DFT results

N12 run on ordered LaSe1.5S0.5 (Imm2) (remark: doubtful) finished: m_h* (harmonic average over directions) = 0.596 m_0
DFT-r2SCAN run on FePt3 (P4/mmm), Hf substituting for Fe, 1 in 8 (remark: doubtful) finished: substitution energy = -3.31 eV
DFT-r2SCAN run on MgZn3Te4 (P3m1) finished: cell volume per atom = 29.8 Å3/atom
DFT-r2SCAN run on tantalum tungsten molybdenum sulfide (TaW2MoS8) (Cm) finished: density of electronic states g(E) within roughly 0.4 eV on either side of the Fermi level = 0.232 states/eV per atom